Calculations on the reaction SiClI2* → SiClI* + I* on Si-terminated TaSi2(10-12) with rev-vdW-DF2 (remark: this method missed its lab check) yield a barrier height from the adsorbed reactant to the transition state of 0.09 eV. With RPBE//rev-vdW-DF2, we obtain for the SiHF3* → SiF3* + H* step on ruthenium/silicon-terminated CsCl-type RuSi(110) (remark: a pose with a barely broken bond is lower; the path may rise further; it probably has a faster way to split; only an estimate, as no saddle converged; the reactant is unbound in this method, so this means little; the top lies below the separated reactants or products) a barrier height from the adsorbed reactant to the transition state of -0.04 eV. With optB88-vdW//rev-vdW-DF2, we obtain for *CH2CC(O)CCHCHC → *CHCC(O)CCHCHC + *H over Ir(111) (remark: the same calculation in rev-vdW-DF2 missed its lab check) a barrier height from the adsorbed reactant to the transition state of 0.55 eV. With RPBE//rev-vdW-DF2, we obtain for *HCHO → *HCO + *H over Co(0001) a barrier height from the adsorbed reactant to the transition state of 0.23 eV and an E_TS − E(gas-phase reactant) of -0.02 eV. Calculations on the reaction Hf(N(CH3)2)(NH)* → Hf(NH)* + N(CH3)2* on Hf/N-terminated HfN(100) with optB88-vdW//rev-vdW-DF2 (remark: the same calculation in rev-vdW-DF2 missed its lab check; the program warned about an electronic state) yield a barrier height from the adsorbed reactant to the transition state of 1.30 eV. With optB88-vdW//rev-vdW-DF2, we obtain for CH3NCH_ad → CH3NC_ad + H_ad on RhSi(011) (MnP-type, Si-terminated, axes b < a < c) (remark: the same calculation in rev-vdW-DF2 missed its lab check) a barrier height from the adsorbed reactant to the transition state of 1.21 eV. With optB88-vdW//rev-vdW-DF2, we obtain for the reaction SiFN(CH3)2* → N(CH3)2* + SiF* on Si-terminated PtSi(011) (axes b < a < c) (remark: the same calculation in rev-vdW-DF2 missed its lab check) a barrier height from the adsorbed reactant to the transition state of 0.56 eV. With RPBE//rev-vdW-DF2, we obtain for the reaction dmap* → CH3N(CH3)CH2C(CH3)O* + H* on Al-terminated θ-CuAl2(001) (dmap: 1-dimethylamino-2-propoxide) (remark: the saddle has no imaginary mode on a rigid slab) a barrier height from the adsorbed reactant to the transition state of 1.78 eV. Calculations on *HCO → *CH + *O over Rh(111) with rev-vdW-DF2 (remark: this method missed its lab check) yield a barrier height from the adsorbed reactant to the transition state of 1.28 eV. Calculations on the surface reaction CH3C(CH2)CH2(ads) → tmm(ads) + H(ads) on Ru(10-11) (tmm: trimethylenemethane) with r2SCAN+rVV10//rev-vdW-DF2 (remark: the same calculation in rev-vdW-DF2 missed its lab check) yield a barrier height from the adsorbed reactant to the transition state of 0.47 eV. With optB88-vdW//rev-vdW-DF2, we obtain for CH3CH(CH2)NC(CH3)NCH(CH3)CH3* → CH3CH(CH)NC(CH3)NCH(CH3)CH3* + H* on Al/Co-terminated CoAl(110) (remark: the same calculation in rev-vdW-DF2 missed its lab check; the program warned about an electronic state) a barrier height from the adsorbed reactant to the transition state of 0.42 eV. Calculations on the reaction ring-C6* → chain-C6* on Al/Ir-terminated IrAl(110) (chain-C6: a chain of bare carbon atoms, ring-C6: a ring of bare carbon atoms) with rev-vdW-DF2 (remark: this method missed its lab check) yield a barrier height from the adsorbed reactant to the transition state of 0.62 eV.